Calculated properties

According to r2SCAN, the C-F pair (C_Si–F_O) in alpha-quartz silicon(IV) oxide (P3₂21, No. 154) (charge +1, C1 symmetry, atom: the defect's F, with 1 Si as neighbours) has an ω_E (stiffest axis, all other atoms clamped) of 701 cm^-1, an Einstein wavenumber along the intermediate principal axis (all other atoms fixed) of 244 cm^-1 and a lowest vibrational wavenumber from the single-atom partial Hessian (all other atoms frozen) of 221 cm^-1.

At the r2SCAN level, the Al-C pair (Al_Si–Cᵢ) in elemental silicon-I (charge -1, Cs symmetry, atom: the defect's C, with 3 Si as neighbours) shows an ω_E (stiffest axis, all other atoms clamped) of 1009 cm^-1, an Einstein wavenumber along the intermediate principal axis (all other atoms fixed) of 682 cm^-1 and a lowest vibrational wavenumber from the single-atom partial Hessian (all other atoms frozen) of 186 cm^-1.

According to r2SCAN, the B-Mg pair (B_Ga–Mg_Ga) in wurtzite gallium mononitride (P6₃mc, No. 186) (charge -1, C1 symmetry, atom: the defect's B, with 4 N as neighbours) has an ω_E (stiffest axis, all other atoms clamped) of 685 cm^-1, an Einstein wavenumber along the intermediate principal axis (all other atoms fixed) of 597 cm^-1 and a lowest vibrational wavenumber from the single-atom partial Hessian (all other atoms frozen) of 583 cm^-1.

At the r2SCAN level, the N-H pair (N_O–Hᵢ) in zircon-type hafnium(IV) silicate (charge +2, C1 symmetry, atom: the defect's H, with 1 N as neighbours) shows an ω_E (stiffest axis, all other atoms clamped) of 3183 cm^-1, an Einstein wavenumber along the intermediate principal axis (all other atoms fixed) of 1383 cm^-1 and a lowest vibrational wavenumber from the single-atom partial Hessian (all other atoms frozen) of 897 cm^-1.

At the r2SCAN level, the C-H pair (C_Si–Hᵢ) in 4H-carborundum (4H polytype, charge -1, Cs symmetry, atom: the defect's H, with 1 C as neighbours) shows an ω_E (stiffest axis, all other atoms clamped) of 2508 cm^-1, an Einstein wavenumber along the intermediate principal axis (all other atoms fixed) of 1333 cm^-1 and a lowest vibrational wavenumber from the single-atom partial Hessian (all other atoms frozen) of 1316 cm^-1.

At the r2SCAN level, the H-O pair (Hᵢ–Oᵢ) in zinc-blende Si₀.₅Ge₀.₅ (F4̄3m, No. 216) (an ordered alloy, charge +1, C1 symmetry, atom: the defect's H, with 1 O as neighbours) (remark: further local modes may be missing) shows an ω_E (stiffest axis, all other atoms clamped) of 3314 cm^-1, an Einstein wavenumber along the intermediate principal axis (all other atoms fixed) of 1105 cm^-1 and a lowest vibrational wavenumber from the single-atom partial Hessian (all other atoms frozen) of 349 cm^-1.

At the r2SCAN level, the O-O pair (Oᵢ–Oᵢ) in corundum (aluminum(III) oxide) (charge 0, C2 symmetry, atom: the other of the defect's two O, with 1 O and 2 Al as neighbours) (remark: the structure may be metastable in r2SCAN) shows an ω_E (stiffest axis, all other atoms clamped) of 981 cm^-1, an Einstein wavenumber along the intermediate principal axis (all other atoms fixed) of 689 cm^-1 and a lowest vibrational wavenumber from the single-atom partial Hessian (all other atoms frozen) of 338 cm^-1.

According to r2SCAN, the Zr-N pair (Zr_Hf–Nᵢ) in monoclinic hafnium(IV) oxide (charge +1, C1 symmetry, atom: the defect's N, with 2 O, 1 Zr and 1 Hf as neighbours) has an ω_E (stiffest axis, all other atoms clamped) of 711 cm^-1, an Einstein wavenumber along the intermediate principal axis (all other atoms fixed) of 582 cm^-1 and a lowest vibrational wavenumber from the single-atom partial Hessian (all other atoms frozen) of 511 cm^-1.

According to r2SCAN, P on N's site in β-Si3N4 (P63/m) (charge 0, C1 but nearly Cs symmetry, atom: the defect's P, with 3 Si as neighbours) has an ω_E (stiffest axis, all other atoms clamped) of 572 cm^-1, an Einstein wavenumber along the intermediate principal axis (all other atoms fixed) of 481 cm^-1 and a lowest vibrational wavenumber from the single-atom partial Hessian (all other atoms frozen) of 277 cm^-1.

According to PBEsol at r2SCAN's lattice, substitutional F on the O site (F_O) in monoclinic ordered Hf₀.₅Zr₀.₅O₂ (Pc, No. 7) (polar orthorhombic phase, Hf and Zr in alternate (001) planes, charge +1, at a 3-fold site of O, C1 symmetry, atom: the defect's F, with 2 Hf, 1 Zr and 2 O as neighbours) has an ω_E (stiffest axis, all other atoms clamped) of 421 cm^-1.

At the r2SCAN level, the N-Si pair (N_O–Si_Ga) in monoclinic indium gallium zinc oxide (P2/m, No. 10) (Ga and Zn ordered in rows, charge +1, C1 symmetry, atom: the defect's Si, with 3 O and 1 N as neighbours) shows an ω_E (stiffest axis, all other atoms clamped) of 645 cm^-1, an Einstein wavenumber along the intermediate principal axis (all other atoms fixed) of 610 cm^-1 and a lowest vibrational wavenumber from the single-atom partial Hessian (all other atoms frozen) of 473 cm^-1.

According to r2SCAN, the Mg-O pair (Mg_C–O_C) in cubic carbon (Fd3̄m, No. 227) (charge -1, Cs symmetry, atom: the defect's O, with 2 C and 1 Mg as neighbours) has an ω_E (stiffest axis, all other atoms clamped) of 895 cm^-1, an Einstein wavenumber along the intermediate principal axis (all other atoms fixed) of 796 cm^-1 and a lowest vibrational wavenumber from the single-atom partial Hessian (all other atoms frozen) of 576 cm^-1.

At the r2SCAN level, the Si-H pair (Si_Ga–Hᵢ) in beta-gallium sesquioxide (charge 0, at a 4-fold site of Ga, C1 symmetry, atom: the defect's Si, with 1 H and 4 O as neighbours) shows an ω_E (stiffest axis, all other atoms clamped) of 590 cm^-1, an Einstein wavenumber along the intermediate principal axis (all other atoms fixed) of 566 cm^-1 and a lowest vibrational wavenumber from the single-atom partial Hessian (all other atoms frozen) of 536 cm^-1.

According to r2SCAN, an interstitial H atom (Hᵢ) in anatase titanium(IV) oxide (charge +1, Cs symmetry, atom: the defect's H, with 1 O as neighbours) has an ω_E (stiffest axis, all other atoms clamped) of 3471 cm^-1, an Einstein wavenumber along the intermediate principal axis (all other atoms fixed) of 895 cm^-1 and a lowest vibrational wavenumber from the single-atom partial Hessian (all other atoms frozen) of 737 cm^-1.

At the r2SCAN level, the P-Si pair (P_In–Si_In) in zinc-blende indium monophosphide (F4̄3m, No. 216) (charge +1, Cs symmetry, atom: the defect's P, with 3 P as neighbours) (remark: the defect has a further local mode, which wasn't calculated; further local modes may be missing) shows an ω_E (stiffest axis, all other atoms clamped) of 290 cm^-1, an Einstein wavenumber along the intermediate principal axis (all other atoms fixed) of 284 cm^-1 and a lowest vibrational wavenumber from the single-atom partial Hessian (all other atoms frozen) of 243 cm^-1.